formula  symmetry  theory  bare plasma frequency ωpl [eV]  rms band velocity at the Fermi level [×10⁵ m/s]  resistivity–mean free path product (ρλ) [×10⁻¹⁶ Ω m²]
intermetallic Ca3Pt4Al4  I-43m  DFT (r2SCAN)  3.76  5.19  19.0